Calculated properties

Formula & Space group & Case & Functional & Remark & Result \\
\hline
In-Ga-O in the amorphous phase (In:Ga at. ratio 1:2) & - & O atom (of a hydroxyl; neighbours Ga at 1.96 Å (which has 5 O), In at 2.17 Å (6 O), In at 2.64 Å (7 O); H at 1.000 Å; 1.0 Å from the defect) at an O vacancy holding two H (charge +2; as one H on metal and a hydroxyl; the missing O was bonded to 1 In and 2 Ga; nearest metals Ga at 1.9 Å, In at 2.2 Å, Ga at 2.5 Å, Ga at 2.8 Å and Ga at 3.6 Å) & HSE06 ΔSCF on r2SCAN geometries & a learned potential made the glass; without the cell's charged background, about 0.2 eV higher per unit of positive charge & core-level O 1s binding-energy shift (relative to its element's mean in the defect-free film) 0.86 eV \\
free-standing 2H-phase MoTe$_2$ monolayer with one Te atom replaced by NH$_2$ & - & - & rev-vdW-DF2 & - & most stable charge with Fermi level in mid gap 1 e \\
amorphous indium gallium zinc oxide with an atomic ratio of In:Ga:Zn = 1:2:1 & - & O atom (bonded to 1 In, 1 Ga and 1 Zn; 3.27 Å from the defect) at an O vacancy (charge +2; the missing O was bonded to 1 In and 2 Ga; nearest metals Ga at 2.1 Å, Ga at 2.3 Å, In at 3.2 Å, In at 3.4 Å and Ga at 3.5 Å) & HSE06 on r2SCAN geometries & such values missed their lab check; a learned potential made the glass; the structure isn't a minimum in HSE06; includes a lasting rearrangement of the glass & quadrupole coupling C_Q of ¹⁷O 4.44 MHz \\
gas-phase dissociative ionization e⁻ + BH(tBu)2 → BH(tBu)⁺ (rearranged) + tBu + 2 e⁻ & - & - & B2GP-PLYP-D3(BJ)//ωB97X-D3(BJ) & not checked against measurements & thermochemical threshold energy at 0 K 9.70 eV \\
reaction Co(acac)2(g) + CH3CH2OH(g) → Co(s) + CH3CHO(g) + 4 C2H4(g) + 2 CO2(g) & - & acac: acetylacetonate & RPBE//rev-vdW-DF2 & this method missed its lab check, putting depositions too far uphill & electronic reaction energy 1.46 eV; reaction free energy with each gas at 1 bar (200 °C) -2.71 eV; reaction free energy with each gas at 1 bar (300 °C) -3.48 eV; reaction free energy with each gas at 1 bar (400 °C) -4.25 eV \\
hydroxylated β-Ga$_2$O$_3$(010) surface with 5.8 terminal and 5.8 bridging OH groups per nm² & - & surface O atom (bonded to H and Ga, and to Ga of the adsorbate; donating an H bond to O; 0.5 Å below the adsorbate-free surface's top heavy atom; one of 2 alike) beside the adsorbed product of the step O-H* + O-GaMe2* → (O)2GaMe* + CH4 (earlier: GaMe3 binds at O-H and loses Me as CH4), coverage 0.73 per nm² & r2SCAN ΔSCF on r2SCAN+rVV10 geometries & its lab check passed, but had no case like this; the product may have lower forms & core-level O 1s binding energy (from the vacuum level of the adsorbate-free surface, calibrated to one measured line) 536.41 eV; core-level O 1s binding-energy shift (relative to the substrate's own line) 0.67 eV; initial-state part of the O 1s shift (relative to the substrate's own line) -0.13 eV; final-state (screening) part of the O 1s shift (relative to the substrate's own line) 0.80 eV \\
Ru(0001) (clean surface) & - & Ru atom (bonded to 5 C, and to 4 Ru of the surface) of intact adsorbed (benzene)(1,3-cyclohexadiene)ruthenium, coverage 0.99 per nm² & PBEsol ΔSCF on r2SCAN+rVV10 geometries & not checked against measurements; partly dissociated, with a bond stretched by over 18%; less sure for a transition metal in a compound & core-level Ru 3d5/2 binding-energy shift (relative to Ru bonded to 10 C in gaseous Ru(C6H6)(chd), after adding the adsorbate-free surface's work function) -0.40 eV \\
wurtzite AlN & - & pair made of B substituting for Al and a native N interstitial, charge +3, Cs symmetry & PBEsol at r2SCAN's lattice & the structure may be metastable in r2SCAN & bond length N-N (the shortest at the defect) 1.303 Å; mean distance from B to 3 N neighbours (for the defect's B) 1.461 Å \\
Cl_O defect in a-In-Ga-Zn-O with a cation ratio of In:Ga:Zn = 2:1:2 & - & at an O site originally bonded to Ga at 1.80 Å, Zn at 1.96 Å, In at 2.10 Å & HSE06 (relaxed in HSE06) & a learned potential made the glass; not checked against measurements; one site in one model & Fermi level, counted upwards from the conduction band minimum, at which the ion takes two electrons and parts into a neutral O vacancy and a distant ion (charge +1) 0.43 eV \\
Pca2_1 ZrO$_2$ (001) slab in vacuum (6 cation layers) & - & polar axis c, 1×2 cell, with 2 × (OH⁻ added on the positive face and H⁺ added on the negative face), doped with 2 Dy for Zr and 1 O vacancy per 53 Å² cell, dopants in the outermost cation layer at the polarization's positive face & r2SCAN+rVV10 & not checked against measurements; includes a lasting rearrangement of the host & solution energy (taking up bixbyite Dy2O3 and giving off monoclinic ZrO2) -0.215 eV per Dy \\
Al diffusion along the coincidence interface of Cu(111) with Al-terminated wurtzite AlN(0001) & - & matched at 13:9 surface cells, rotated by 13.9°, AlN strained by -2.2% and -2.2% & r2SCAN & this method missed its lab check; an idealized interface & migration barrier of the pair of substitutional Al and a vacancy on Cu sites (along [-101]) 0.77 eV; migration barrier of the pair of substitutional Al and a vacancy on Cu sites (along [1-21]) 0.77 eV \\
Ga-Zn-O in the amorphous phase (Ga:Zn at. ratio 5:1) & - & O atom (bonded to 2 Ga and 1 Zn at 1.82 to 1.95 Å) (the higher in coupling of 2 such), defect-free, quenched sample 8 & r2SCAN with semicore states & such values missed their lab check; a learned potential made the glass & quadrupole coupling C_Q of ¹⁷O 5.47 MHz \\
OH-terminated 4H-SiC(0001), one OH per outermost Si atom & - & ordered monolayer of the aminosilane C12H29NSi (O-H* + R-SiMe2(NMe2) → O-SiMe2R* + HNMe2, R = octyl), 3.05 molecules per nm², 1 per cell & optB88-vdW on rev-vdW-DF2 geometries & not checked against measurements; on the hexagonally stacked one of this polytype's two terraces & reaction energy per molecule (from the uncoated surface and the gas, negative if favourable) -1.04 eV \\
wurtzite ZnO & P6$_3$mc & pair made of Mg substituting for Zn and an O vacancy defect, net spin 1 μB at charge +1 and 0 μB at charge 0 & DD-r2SCAN & one charge is never the lowest (negative U); the pair isn't bound at some charges; such values missed their lab check & emission width at 0 K (hole capture at charge 0) 0.41 eV \\
α-Al$_2$O$_3$ & R-3c & pair made of Hf substituting for Al and an Al vacancy defect, charge 0, spin 1, about C1 symmetry, nucleus: Al with 6 O at 1.83 to 1.96 Å, 1.88 Å from the atom with the most spin & r2SCAN on HSE06 geometries & the isotropic part lacks core polarization & isotropic ²⁷Al hyperfine coupling a -9.66 MHz; axial ²⁷Al hyperfine coupling b (A∥ = a + 2b) 0.58 MHz \\
C-substituted Si$_3$Ge (P-4m2, 1.04% of Si atoms replaced, dopant density 3.8×10²⁰ cm⁻³) & - & ordered alloy, periodic array of neutral dopants, site beside 4 Si, at the undoped r2SCAN lattice, site symmetry -42m, no spin-orbit coupling & r2SCAN & not checked against measurements; another form is close in energy, and other methods may prefer it & shift of the valence band edge on doping (aligned at the host's cores) 0.000 eV; spectral weight kept by the valence band edge 98 %; share of the valence band edge on C 0.6 %; shift of the conduction band edge on doping (aligned at the host's cores) -0.020 eV; spectral weight kept by the conduction band edge 98 %; share of the conduction band edge on C 0.0 % \\